crystal, case, functional, remark, ⁷¹Ga C_Q [MHz]
amorphous 1:2:1 indium-gallium-zinc oxide, "Ga atom (bonded to 5 O at 1.90 to 2.03 Å), defect-free quenched configuration #8", LAK on r2SCAN geometries, such values missed their lab check; a learned potential made the glass, 5.5
amorphous In-Ga-Zn oxide (In:Ga:Zn = 2:3:1), "Ga atom (bonded to 5 O at 1.85 to 2.05 Å), defect-free, quenched sample 3", r2SCAN with semicore states, such values missed their lab check; a learned potential made the glass, 7.4